Simulation summary

r²SCAN predicts that Ti7Ta2C6 in R-3, no. 148 (remark: the magnetic order is undecided) has a magnetic energy difference ΔE = E_other − EFM (lowest-energy other order) of 1 meV per magnetic atom. PBE gives Be2CO4 in I-42d a modulus of rigidity (G) of 142 GPa and an E of 350 GPa. HSEsol gives Ag3AuBr6 in P2/m, no. 10 a V/N of 27 Å³ per atom. r2SCAN+rVV10 predicts that Cs2TeAt6 in Fm-3m, no. 225 has a ΔHf of -0.8 eV per atom. r2SCAN+D4 gives Ge2H6BrCl in Cm, no. 8 a V/N of 17 Å³ per atom. HSE06 predicts that Ca3UN4 in I4/mmm has a theoretical VBM–CBM gap of 2.6 eV. r2SCAN+U predicts that Mn2O3 in C2/c has a degree of spin polarisation of a current flowing in the best direction of 0.0 %, a maximum altermagnetic splitting ΔE_max of 0.00 eV, a mean altermagnetic band splitting of 0.000 eV and an energy by which the lowest altermagnetic ordering is favored over its best non-AM competitor of -45.4 meV per magnetic atom. r2SCAN+U gives CoFe2TcO6 in R32 a largest local moment of 3.89 Bohr magnetons, a spontaneous magnetization of 0.00 T and a magnetic energy difference ΔE = E_other − EFM (lowest-energy other order) of -216 meV per magnetic atom.